substitutional Si on the C site near the SiO2/4H-SiC(1-100) interface (at a depth of 2.1 Å in the 4H-SiC from interface 2, site bound to 4 Si) was studied in TASK (remark: one site in one model; shallow levels aren't counted; includes a wider rearrangement of the stack; its depth differs with its charge), where its favored charge state with the Fermi energy at the 4H-SiC VBM equals 2 e and its defect charge state with the Fermi level at the conduction band edge of 4H-SiC equals 0.00 e. Within HISS, a complex of added chlorine and a trivalent carbon center (back-bonded to three Si) near the interface in Al2O3-covered 4H-SiC(0001) (depth 1.0 Å in the 4H-SiC, Al2O3 on C-face (000-1), interface 2) (remark: one site in one model; shallow levels aren't counted; a lower structure may be missing; includes a wider rearrangement of the stack; involves a charge that breaks a bond of the interface's own; the carrier is trapped on other atoms nearby) is found to have a favored charge state with the Fermi energy at the 4H-SiC VBM of 0.00 e and a defect charge state with the Fermi level at the conduction band edge of 4H-SiC of -2 e.